HfTi3Bi2P2 (P3m1) was studied in GGA-PBEsol, where its bulk modulus equals 116 GPa.
Within EV93, an In atom occupying a Hf lattice site (In_Hf) in pyrochlore gadolinium hafnate (1 in 8) is found to have a net spin moment of the cell of 55 μB and a largest spin moment on one atom of 6.750 μB.
a (001)-oriented gadolinium niobate surface (P2/c) (10.6 Å film) was studied in HSE, where its ionization energy equals 8.1 eV.
Within r²SCAN, InMnF3 (C2/m) (remark: not the ground state) is found to have an energy of formation of -2.4 eV/atom.
Within LDA, Zr2InAl (I-4m2) is found to have a density of states within about 0.4 eV of the Fermi level of 0.646 states/eV per atom.
Within HSE, a (010)-oriented BeZnSe2 surface (Pmc21) (19.8 Å film) is found to have a computed band gap of 3.4 eV.
a (110)-oriented Co3Cu2Al8 surface (Cmmm) (19.6 Å film) was studied in HSE, where its work function equals 4.2 eV.
Within HSE, a (001)-oriented perovskite YGaO3 surface (10.5 Å film) is found to have a computed smallest direct gap of 4.366 eV.
Within r²SCAN, a Mg atom occupying a Sc lattice site (Mg_Sc) in ScIr3B2 (P6/mmm) (16.7% Mg) (remark: doubtful: the cell's symmetry or starting geometry may have kept it from a lower structure) is found to have a density of states within about 0.4 eV of the Fermi level of 0.262 states/eV per atom.
Ta4WMo (P4/mmm) was studied in HSE12s+SOC, where its density of states within about 0.2 eV of the Fermi level equals 0.779 states/eV per atom.
A neutral Na vacancy defect (Vac_Na) in NaAu3ZrTe4 (P-43m) (36-atom cell, from the pure elements) was studied in GGA-PBEsol (remark: doubtful), where its defect formation energy equals 1.2 eV.
Within GGA-PBEsol, MnCo5Ga4 (P4/mmm) is found to have a bulk modulus of 201 GPa.
A neutral Te vacancy defect (Vac_Te) (8-fold site) in Y7Au2Te2 (Imm2) (33-atom cell, from the pure elements) was studied in r²SCAN+SOC, where its defect formation energy equals 4.4 eV.
Within HISS+SOC, an ultrathin sheet of ZrSn2S6 (P-31m) (2 layers) is found to have a computed smallest direct gap of 2.283 eV.
Within PBEsol+D3, a neutral Sb vacancy in Al7As5Sb2 (I-4m2) (28-atom cell, from the pure elements) (remark: doubtful: it includes the strain energy of another functional's geometry) is found to have a defect formation energy of 3.3 eV.
An Au atom occupying a W lattice site (Au_W) in ε-Fe2N-type ditungsten carbide (1 in 18) was studied in r²SCAN+SOC, where its substitution energy equals 2.6 eV.
Within r²SCAN+rVV10, NbMoS3Se (P1) is found to have a density of states within about 0.4 eV of the Fermi level of 0.460 states/eV per atom.
The (100) surface of NaAg2AsO4 (I-42m) (9.9 Å film) was studied in GGA-PBEsol, where its ionization energy equals 5.5 eV.
A neutral Ni vacancy defect (Vac_Ni) (site 2 of 4) in IrNi2CuAl4 (Pmm2) (32-atom cell, from the pure elements) was studied in r²SCAN, where its defect formation energy equals 1.1 eV.
Within PBEsol+DMFT, L12-ordered Fe3Pt is found to have a largest lasting moment of a d shell in the paramagnet of 1.920 μB and a largest instantaneous moment of a d shell of 2.466 μB.
Within SG4, a neutral Sc vacancy defect (Vac_Sc) (14-fold site) in Sc4Rh2PtGa (R-3m) (32-atom cell) is found to have a density of states within about 0.4 eV of the Fermi level of 0.543 states/eV per atom.
The (11-20) surface of BaTaRhO6 (P312) (10.5 Å film) was studied in HSE, where its largest spin moment on one atom equals 0.696 μB.
The (101) surface of TaAu (P4/mmm) (11.8 Å film) was studied in HSE12s (remark: doubtful: it includes the strain energy of another functional's geometry), where its surface energy equals 1.9 J/m2.
The (10-10) surface of Rb2AuCl (R-3m) (8.1 Å film) was studied in r²SCAN, where its computed band gap equals 1.2 eV.